First-principles data

Task: estimate the MS-PBEl result for HfTi2Si3 (No. 15).
Answer: density of states within about 0.4 eV of the Fermi level 0.398 states/eV per atom

Task: estimate the HSE result for YZrTiNi9 (No. 160) (+2% (0001) biaxial strain, out-of-plane dimension fixed).
Answer: density of states within about 0.4 eV of the Fermi level 0.656 states/eV per atom, energy relative to the unstrained cell 12.47 meV/atom and mean in-plane stress, positive in tension 7.276 GPa

Q: What does LDA give for VHf3S4Te4 (No. 156) (shear strain of +3.6% between the [11-20] and [0001] directions)?
A: The density of states within about 0.4 eV of the Fermi level is 0.432 states/eV per atom, the spin polarisation near the Fermi level is 19.12 % and the largest spin moment on one atom is 0.906 μB.

Q: What does vdW-DF2 give for PbPd6Bi (Cmmm) (P4/mmm order)?
A: The density of states within about 0.4 eV of the Fermi level is 0.453 states/eV per atom.

Q: What does GGA-PBEsol give for PbSi5 (No. 42) (under uniaxial strain of -1% in the [100] direction)?
A: The density of states within about 0.4 eV of the Fermi level is 0.152 states/eV per atom, the energy relative to the unstrained cell is 0.768 meV/atom and the uniaxial stress, positive in tension is -0.902 GPa.

Q: What does rev-vdW-DF2 give for TaCoSe5 (No. 63) (ε = +2.25% along [100], all other strain components zero)?
A: The density of states within about 0.4 eV of the Fermi level is 0.726 states/eV per atom.

Task: estimate the WC result for Rh5PtAl6 (No. 65).
Answer: density of states within about 0.4 eV of the Fermi level 0.327 states/eV per atom

Task: estimate the r2SCAN+rVV10 result for WSn2 (No. 70).
Answer: density of states within about 0.4 eV of the Fermi level 0.401 states/eV per atom